Calculated properties

RPBE ΔSCF on r2SCAN+rVV10 geometries gives an S atom (bonded to 3 Cu of the surface) of reacted COS (split into CO (on Cu) and S (on Cu)) on bare Cu(111) surface (θ = 1.14 nm⁻²) (remark: not checked against measurements; other products may be lower) a S 2p3/2 core-electron binding energy shift (ΔCEBE) relative to S bound to C in an isolated COS molecule once the adsorbate-free substrate's work function is added of -5.24 eV. r2SCAN ΔSCF on r2SCAN+rVV10 geometries predicts that an S atom (bonded to 2 O, and to Ru of the surface) of intact adsorbed SO2 on bare Ru(0001) surface (θ = 0.99 nm⁻²) (remark: not checked against measurements) has a S 2p3/2 BE shift from S with 2 bonded O neighbors in SO2 vapor (WF of the adsorbate-free surface added) of -5.43 eV, an initial-state S 2p3/2 binding energy shift (vs. S bound to 2 O in gaseous SO2, work function of the adsorbate-free surface added) of -1.07 eV and a core-hole screening part of ΔEB(S 2p3/2) relative to S coordinated by 2 O in SO2(g), with the adsorbate-free work function Φ added of -4.36 eV. r2SCAN ΔSCF on r2SCAN+rVV10 geometries predicts that an S atom (bonded to H and C, and to Mo of the surface) of intact adsorbed BuSH on Mo(110)-(2×1) with 0.5 ML of O in threefold hollow sites (θ = 0.89 nm⁻²) (remark: not checked against measurements; at best metastable, as a reacted form is lower) has a core-level S 2p3/2 binding-energy shift (relative to S bonded to H and C in gaseous BuSH, after adding the adsorbate-free surface's work function) of -0.26 eV, an initial-state part of the S 2p3/2 shift (relative to S bonded to H and C in gaseous BuSH, after adding the adsorbate-free surface's work function) of 2.53 eV and a final-state (screening) part of the S 2p3/2 shift (relative to S bonded to H and C in gaseous BuSH, after adding the adsorbate-free surface's work function) of -2.79 eV. PBEsol ΔSCF on r2SCAN+rVV10 geometries predicts that an S atom (in C7H12HfNS; bonded to H and Hf; accepting an H bond from O, donating an H bond to O) of the adsorbed product of the step O-Hf(C5H5)(NMe2)2* + H2S → O-Hf(C5H5)(NMe2)(SH)* + HNMe2 (earlier: HfCp(NMe2)3 binds at O-H and loses NMe2 as HNMe2) on α-cristobalite SiO2(101) with 4.9 Q³ silanols/nm² (θ = 0.61 nm⁻²) (remark: not checked against measurements; the product may have lower forms) has a sulfur 2p3/2 core-electron binding energy shift (ΔCEBE) from S bonded to 2 H in gaseous H2S of -2.29 eV. PBEsol ΔSCF on r2SCAN+rVV10 geometries predicts that an S atom (bonded to H and C, and to Ni of the surface) of intact adsorbed MeSH on bare NiSi(010), in the setting Pnma, whose b is the shortest axis (coverage 0.89 per nm²) (remark: not checked against measurements; the thin slab distorts; the surface is metastable, as it has a lower form; at best metastable, as a reacted form is lower) has a core-level S 2p3/2 binding-energy shift (relative to S bonded to H and C in gaseous MeSH, after adding the adsorbate-free surface's work function) of -0.92 eV. PBEsol ΔSCF on r2SCAN+rVV10 geometries gives an S atom (bonded to H and C, and to Hf of the surface) of intact adsorbed EtSH on fluorinated monoclinic HfO2(-111), with 18.3 F per nm² (coverage 0.76 per nm²) (remark: not checked against measurements; the surface is metastable, as it has a lower form; a bond of the surface opens) a S 2p3/2 binding energy shift vs. S bound to H and C in gaseous EtSH of 0.56 eV. r2SCAN ΔSCF on r2SCAN+rVV10 geometries predicts that an S atom (bonded to H and C, and to 2 Ru of the surface) of intact adsorbed MeSH on clean RuAl(110) (θ = 1.00 nm⁻²) (remark: not checked against measurements; at best metastable, as a reacted form is lower) has a core-level S 2p3/2 binding-energy shift (relative to S bonded to H and C in gaseous MeSH, after adding the adsorbate-free surface's work function) of -0.48 eV, an initial-state part of the S 2p3/2 shift (relative to S bonded to H and C in gaseous MeSH, after adding the adsorbate-free surface's work function) of 3.07 eV and a final-state (screening) part of the S 2p3/2 shift (relative to S bonded to H and C in gaseous MeSH, after adding the adsorbate-free surface's work function) of -3.55 eV. r2SCAN ΔSCF on r2SCAN+rVV10 geometries predicts that an S atom (in SH; bonded to H, and to Si of the surface) of reacted H2S (split into SH (on Si) and H (on Si)) on bare Si(100), with buckled dimers (p(2×2)) (coverage 0.85 per nm²) (remark: not checked against measurements; other products may be lower) has a sulfur 2p3/2 core-electron binding energy shift (ΔCEBE) from S bonded to 2 H in gaseous H2S of -3.04 eV, a S 2p3/2 BE shift, initial-state part (reference: S bonded to 2 H in gas-phase H2S) of -0.01 eV and a final-state contribution to the S 2p3/2 core-level shift relative to S bonded to 2 H in gas-phase H2S of -3.03 eV. r2SCAN ΔSCF on r2SCAN+rVV10 geometries predicts that an S atom (in C2H5S; bonded to C, and to Al of the surface; accepting 2 H bonds from O) of the adsorbed product of the step OH* + EtSH → SEt* + H2O on hydroxylated α-Al2O3(0001) surface with 15.3 bridging OH groups per nm² (θ = 0.73 nm⁻²) (remark: not checked against measurements; the product may have lower forms) has a S 2p3/2 binding energy shift vs. S bound to H and C in gaseous EtSH of -3.86 eV, an initial-state part of the S 2p3/2 shift (relative to S bonded to H and C in gaseous EtSH) of -2.05 eV and a final-state (screening) part of the S 2p3/2 shift (relative to S bonded to H and C in gaseous EtSH) of -1.81 eV. PBEsol ΔSCF on r2SCAN+rVV10 geometries predicts that an S atom (bonded to 2 O, and to Co of the surface) of intact adsorbed SO2 on Si-terminated bare CoSi2(111) surface (outermost trilayer Si-Co-Si) (θ = 0.91 nm⁻²) (remark: not checked against measurements) has a S 2p3/2 BE shift from S with 2 bonded O neighbors in SO2 vapor (WF of the adsorbate-free surface added) of -4.44 eV. r2SCAN ΔSCF on r2SCAN+rVV10 geometries gives an S atom (in C4H4S; bonded to C, and to 2 Rh of the surface) of reacted thiophene (rearranged) on bare Rh(111) (coverage 1.01 per nm²) (remark: not checked against measurements; other products may be lower) a core-level S 2p3/2 binding-energy shift (relative to S bonded to 2 C in gaseous thiophene, after adding the adsorbate-free surface's work function) of -2.35 eV, an initial-state part of the S 2p3/2 shift (relative to S bonded to 2 C in gaseous thiophene, after adding the adsorbate-free surface's work function) of 1.20 eV and a final-state (screening) part of the S 2p3/2 shift (relative to S bonded to 2 C in gaseous thiophene, after adding the adsorbate-free surface's work function) of -3.55 eV. r2SCAN ΔSCF on r2SCAN+rVV10 geometries gives an S atom (in F2S; bonded to 2 F, and to O and Ir of the surface) of reacted SF4 (split into F2OS (with O from the slab, on Ir) and 2 × F (on Ir)) on Ir(111)-(2×2) with 0.25 ML of O in fcc sites (θ = 0.98 nm⁻²) (remark: not checked against measurements; other products may be lower) a S 2p3/2 BE shift from S with 4 bonded F neighbors in SF4 vapor (WF of the adsorbate-free surface added) of -4.17 eV, an initial-state S 2p3/2 binding energy shift (vs. S bound to 4 F in gaseous SF4, work function of the adsorbate-free surface added) of -0.41 eV and a core-hole screening part of ΔEB(S 2p3/2) relative to S coordinated by 4 F in SF4(g), with the adsorbate-free work function Φ added of -3.76 eV.